Simulation summary

At the SevenNet-l3i5 (machine-learned potential) level, Ag4SiGeSe5S (space group Cm) shows a Voigt–Reuss–Hill shear modulus of 9.31 GPa, a VRH Young's modulus of 26.05 GPa, a highest Gamma-point phonon wavenumber of the calculated cell of 400.1 1/cm, an E_mix (ref. Ag4SiGeSe6 and Ag4SiGeS6, both Cm) of 9.182 meV/atom, a Voigt-Reuss-Hill Poisson ratio ν_VRH of 0.399 and a polycrystalline longitudinal elastic wave velocity v_l of 3.258 km s⁻¹.

At the rVV10 level, AsSeCl (space group P21/m) shows a theoretical electronic band gap of 0.95 eV.

At the DFT (r2SCAN) level, rhombohedral sodium gallium indium fluoride NaGaIn2F6 (space group R-3m, No. 166) shows a formation energy per atom of -2.50 eV atom⁻¹.

According to SevenNet-0 (machine-learned potential), monoclinic Ag3NbS2SeTe (space group Cm, No. 8) (under biaxial strain of +1% in the (001) plane) has a cell volume per atom of 30.3 Å³ per atom.

According to rVV10, orthorhombic AgC4N4Ni (space group Cmcm, No. 63) has a formation energy per atom of 0.44 eV atom⁻¹.

According to hybrid DFT (HSE06), monoclinic magnesium vanadium oxide MgVO2 (space group C2/m, No. 12) (-1% uniaxial deformation along [100]) has a cell volume per atom of 9.5 Å³ per atom.

According to PET-MAD-S 1.6 (machine-learned potential), Ba3STe2 (space group I4/mmm) (remark: without LO-TO splitting) has a top zone-centre optical mode of 187 1/cm.

At the DFT (PBEsol) level, tetragonal intermetallic LaIrGa3 (space group I4mm, No. 107) shows a K_0 of 100 GPa.